First-principles data

formula  method  remark  band offset VBM(bottom layer) − VBM(top layer) [eV]
monolayer LaOI stacked on monolayer In2Se3-tet  r2SCAN+rVV10 with HSE06 band edges  this method failed a lab check: barrier for holes  1.50
monolayer ZrS3 stacked on monolayer WSe2  r2SCAN+rVV10 with HSE06 band edges  this method failed a lab check: barrier for holes  1.36
monolayer PbI2 stacked on monolayer PbFI  r2SCAN+rVV10 with HSE06 band edges  this method failed a lab check: barrier for holes  -0.123
monolayer BN stacked on monolayer ZrNI  r2SCAN+rVV10 with HSE06 band edges  this method failed a lab check: barrier for holes  1.35
PbO on Cu2WS4  r2SCAN+rVV10 with HSE06 band edges  this method failed a lab check: barrier for holes  -0.753
monolayer PbO stacked on monolayer PdS2  r2SCAN+rVV10 with HSE06 band edges  this method failed a lab check: barrier for holes  -0.656
monolayer MgBr2 stacked on monolayer WSe2  r2SCAN+rVV10 with HSE06 band edges  this method failed a lab check: barrier for holes  2.83
InOCl on In2Se3-tet  r2SCAN+rVV10 with HSE06 band edges  this method failed a lab check: barrier for holes  3.22
monolayer InSe stacked on monolayer PtTeSe  r2SCAN+rVV10 with HSE06 band edges  this method failed a lab check: barrier for holes  0.850
monolayer Mo0.25W0.75Te2 stacked on monolayer MoSi2N4  r2SCAN+rVV10 with HSE06 band edges  this method failed a lab check: barrier for holes  -1.22
MgBr2 on GaS  r2SCAN+rVV10 with HSE06 band edges  this method failed a lab check: barrier for holes  1.25
monolayer PtSTe stacked on monolayer ZrNBr  r2SCAN+rVV10 with HSE06 band edges  unreliable, as it has next to no gap; this method failed a lab check: barrier for holes  -2.06